First-principles data

| Compound | Symmetry | System | Functional | Remark | Substitution energy [eV] |
|---|---|---|---|---|---|
| SrPtAgGa2 | Cmme, No. 67 | substitutional Cd impurity at the Ag site (CdAg), 1 in every 6 substituted | PET-OMat-S (machine-learned potential) | - | -0.02 |
| InAl4P5 | Cm, No. 8 | substitutional Si impurity at the In site (SiIn), 1 in every 5 substituted | r²SCAN | - | 1.36 |
| NbRh2Pt | P4/mmm, No. 123 | substitutional Ta impurity at the Nb site (TaNb), 1 in every 8 substituted | optB88-vdW | doubtful: it includes the strain energy of another functional's geometry | -0.33 |
| SnGe11 | Pm, No. 6 | substitutional Sb impurity at the Ge site (SbGe) (site 1 of 11), 1 in every 44 substituted | r²SCAN+SOC | doubtful: it includes the strain energy of another functional's geometry | 0.68 |
| CsRb4I5 | R-3m, No. 166 | substitutional Sr impurity at the Rb site (SrRb) (site 2 of 2), 1 in every 12 substituted | r²SCAN | doubtful | 1.37 |
| MnZn2O3 | Cc, No. 9 | substitutional F impurity at the O site (FO) (site 1 of 3), 1 in every 18 substituted | WC | doubtful: it includes the strain energy of another functional's geometry | 0.20 |
| Pt2Ni2Cu5Al | C2, No. 5 | substitutional Au impurity at the Cu site (AuCu) (next to 2 Al, 6 Cu, 2 Ni and 2 Pt), 1 in every 15 substituted | r²SCAN | - | 0.24 |
| B2 TiCo | Pm-3m, No. 221 | substitutional Pt impurity at the Ti site (PtTi), 1 in every 16 substituted | PBEsol | - | -0.77 |
| MgCdS2 | P-4m2, No. 115 | substitutional Cu impurity at the Mg site (CuMg), 1 in every 8 substituted | MACE-MPA-0 (machine-learned potential) | - | 2.63 |
| Sc5Hf3N8 | R-3m, No. 166 | substitutional C impurity at the N site (CN) (next to 2 Hf and 4 Sc), 1 in every 16 substituted | PBEsol | - | 2.47 |
| Ni (nickel) | - | W at a substitutional site (WNi), 1 in every 27 substituted | BEEF-vdW | - | -0.09 |
| 211 MAX phase Ti2AlC | - | substitutional F impurity at the C site (FC), 1 in every 8 substituted | r²SCAN+SOC | doubtful: it includes the strain energy of another functional's geometry | -1.19 |
| La2Ru2CGe2 | C2/m, No. 12 | substitutional Y impurity at the La site (YLa), 1 in every 8 substituted | PBEsol | - | -0.04 |
| D019 WIr3 | P63/mmc | Ti substituting for Ir, 1 in 18 | HSE06 | - | -0.50 |
| HfTa2TiSe8 | - | substitutional I impurity at the Se site (ISe) (site 1 of 8) in a sheet, 1 in every 32 substituted | MACE-MPA-0 (machine-learned potential) | - | -0.06 |
| KSe (dipotassium diselenide) | P-62m, No. 189 | substitutional Ca impurity at the K site (CaK) (site 1 of 2), 1 in every 18 substituted | r²SCAN+SOC | doubtful: it includes the strain energy of another functional's geometry | -1.28 |
| Ba2Mg6In | C2/m, No. 12 | substitutional La impurity at the Ba site (LaBa), 1 in every 8 substituted | WC | doubtful: it includes the strain energy of another functional's geometry | 0.35 |
| Ti3AlC | R-3m | Pb substituting for Ti, 1 in 21 | HSE06 | - | 5.20 |
| Zr3Ag3S8 | R-3m, No. 166 | substitutional Li impurity at the Ag site (LiAg) (6-fold site), 1 in every 6 substituted | r²SCAN+SOC | - | -2.29 |
| YSc5AlN7 | Cm, No. 8 | substitutional C impurity at the N site (CN) (site 2 of 7), 1 in every 14 substituted | HSE06 | doubtful: it includes the strain energy of another functional's geometry | 3.99 |
| Hf2ZrTiSe8 | C2/m | Bi substituting for Hf, 1 in 8 | LDA | doubtful: it includes the strain energy of another functional's geometry | 3.55 |
| ScInN2 | R3m, No. 160 | substitutional O impurity at the N site (ON) (site 2 of 8), 1 in every 24 substituted | LDA | doubtful: it includes the strain energy of another functional's geometry | -2.63 |
| TiMo3S2Te6 | Pm, No. 6 | substitutional Bi impurity at the Mo site (BiMo) (next to 2 S and 4 Te), 1 in every 6 substituted | LDA | doubtful: it includes the strain energy of another functional's geometry | 3.21 |
| ZnGeO3 (zinc metagermanate) | Pnma, No. 62 | substitutional Cu impurity at the Zn site (CuZn), 1 in every 8 substituted | SevenNet-0 (machine-learned potential) | - | 1.92 |